PBEsol gives the Se_Te defect in K₂HgTe₂ [Ibam, No. 72] (site fraction 1/12) a substitution energy of -0.20 eV. PET-OMat-S (machine-learned potential) gives WRu₁₂ [Im3̄, No. 204] a lowest optical phonon at the zone centre (negative if imaginary) of 109.1 cm⁻¹.